Computed values

Compound & Space group & Case & Functional & Result \\
\hline
tetragonal GaInHf$_{4}$ & #124 & neutral antisite indium on the gallium sublattice, 24-atom supercell, elemental reference states & r²SCAN & defect formation enthalpy ΔH$_{f}$ 1.2 eV \\
KLiZnTe2 & I-4m2 & (100) surface, 4.3 Å film & r2SCAN+D3(BJ)-ATM & ionization potential 4.7 eV \\